am-InGaZnO4, In atom (bonded to 7 O; 2.75 Å from the defect) at interstitial H (charge +1; as a hydroxyl; nearest metals Zn at 2.2 Å, Zn at 2.4 Å, Zn at 2.7 Å, In at 2.7 Å and In at 2.9 Å) by HSE06 on r²SCAN geometries (remark: such values missed their lab check, which had only other elements; a learned potential made the glass) → ¹¹⁵In C_Q -238 MHz